DFT results

We ran GGA-PBEsol on TaNb3Co8Al4 (Pm-3m) and found that its mixing enthalpy with respect to Fm-3m NbCo2Al and Fm-3m TaCo2Al is -0.209 meV atom⁻¹.

When Ta3NbCo8Al4 (Pm-3m) is calculated with LAK (remark: doubtful: it includes the strain energy of another functional's geometry), the mixing enthalpy with respect to Fm-3m NbCo2Al and Fm-3m TaCo2Al is -0.201 meV atom⁻¹.